We ran MACE-MPA-0+D3(BJ) (machine-learned potential) on BaLa$_{2}$S$_{4}$ [Fd-3m] and found that its volume per atom is 33.1 A^3/atom.
When HfAgPtZn [I-4m2] (lattice parameters set to HfRhPtZn values) is calculated with GGA-PBEsol, the intrinsic resistivity at 300 K is 32.9 μΩ cm.
We ran LDA on AlGaAsSb [Cc] and found that its volume per atom is 25.0 A^3/atom.
When GaAlN2 [C2/m] is calculated with GGA-PBEsol, the lowest ω$_{opt}$(Γ) (< 0 if imaginary) is -253.5 cm^-1.
We ran PET-OMAD-S (machine-learned potential) on SnSi$_{6}$C [Cm] and found that its bulk elastic modulus is 95 GPa.
When Li2AlBS4 [I-4] is calculated with GGA-PBEsol (remark: without LO-TO splitting), the highest optical phonon frequency at Γ is 637 cm^-1.
When PbSi$_{4}$O$_{9}$ [C2] is calculated with vdW-DF3-opt2, the calculated minimum direct band gap is 3.408 eV.
When PdPtAgZn [I4/mmm] is calculated with r2SCAN+SOC, the average DOS within approximately ±0.2 eV of the Fermi level is 0.333 states/eV per atom.
When Y$_{3}$Si$_{2}$ [P4/mbm] is calculated with BEEF-vdW, the formation enthalpy is -0.72 eV per atom.
We ran PET-OMat-S (machine-learned potential) on Cu3Sn4 [C2/m] (+3.38% shear strain between [100] and [010]) (remark: without LO-TO splitting) and found that its highest optical phonon frequency at Γ is 174 cm^-1.
We ran LDA on Sr$_{2}$AgO$_{2}$Br [R-3m] and found that its calculated bandgap is 2.68 eV.
When TiAu$_{4}$ [I4/m] ((110) in-plane biaxial strain of +2.4%) is calculated with HSE06, the elastic strain energy is 10.50 meV per atom and the mean biaxial stress (tension positive) is 4.055 GPa.
When CsCuC$_{2}$ [P4/mmm] (lattice parameters set to RbCuC$_{2}$ values) is calculated with SCAN, the calculated minimum direct band gap is 1.506 eV.
We ran GGA-PBEsol on Li$_{2}$TlAlSe$_{4}$ [I-4] (ε$_{biax}$ = -3% in the (001) plane, all other strains zero) and found that its lowest ω$_{opt}$(Γ) (< 0 if imaginary) is 47.21 cm^-1, its one-third of the trace of the high-frequency dielectric tensor is 6.801 and its long-wavelength index of refraction (isotropic average) is 2.608.
When YCuPdIn [F-43m] (lattice parameters set to YPtPdIn values) is calculated with GGA-PBEsol, the intrinsic resistivity at 300 K is 41.9 μΩ cm.
When TiMo3 [P4/mmm] is calculated with GGA-PBEsol, the bulk elastic modulus is 231 GPa.